ordered MgPb3Te2.5S0.5Se (P1) by PBEsol (remark: doubtful) -> electron effective mass 0.21 m_0
Yb6O6SeS2 (P-31m) by PBEsol -> electron effective mass 0.49 m_0
ZrTeS4 (C2/m), isolated sheet, 2 layers by GLLB-SC -> electron effective mass 0.35 m_0
Cu2Sb2O2SSe (P4mm) by r²SCAN -> electron effective mass 0.23 m_0
Fr2PtH2 (I4/mmm) by MS-PBEl -> electron effective mass 0.35 m_0
AlYLa2O6 (P21/c) by r²SCAN (remark: doubtful) -> electron effective mass 2.28 m_0
ordered Li4Sr0.5Ca0.5Bi2 (P2/m) by PBEsol (remark: doubtful) -> electron effective mass 0.32 m_0
Bi4TeSe3S2 (Cm) by LDA -> electron effective mass 0.14 m_0
HBiSe2O6 (Cc), isolated sheet, 2 layers by LDA -> electron effective mass 1.48 m_0
KGeH3 (P21/m) by r²SCAN -> electron effective mass 0.61 m_0
ordered Cs0.5K0.5HBr2 (I422) by r²SCAN -> electron effective mass 0.38 m_0
Bi2AuAg2K2Fr (C2/m) by r²SCAN -> electron effective mass 0.23 m_0
ordered Sn1.5Si1.5N4 (Cc) by HSE06 -> electron effective mass 0.35 m_0
Al8In2N8SbAs (P-4) by TPSS -> electron effective mass 0.19 m_0
FeLaSrBaO6 (F-43m) by PBEsol (remark: not the ground state) -> electron effective mass 0.95 m_0
ordered BiSbS0.5Te2.5 (P2/m) by r2SCAN+rVV10 (remark: doubtful: the gap is so narrow that the bands may be inverted) -> electron effective mass 0.11 m_0
YLaNa2Te3S (Pm) by optB88-vdW -> electron effective mass 0.49 m_0
ordered In0.2Al0.8P0.6Sb0.4 (R3m) by r2SCAN+SOC -> electron effective mass 0.38 m_0
GaCl (C2/m), isolated sheet, 3 layers by HSE06+D3 -> electron effective mass 0.51 m_0
ScSe2 (P-1) by r²SCAN -> electron effective mass 0.51 m_0
Al2SrGe2O8 (P-3) by HLE17 -> electron effective mass 0.54 m_0
PbN3Br (Pnma) by PBEsol -> electron effective mass 0.61 m_0
ordered BeMg2Te0.5SeS1.5 (Cm) by r2SCAN+D4 -> electron effective mass 0.29 m_0
Ca6SO2Cl6 (P-31m) by GAM -> electron effective mass 0.94 m_0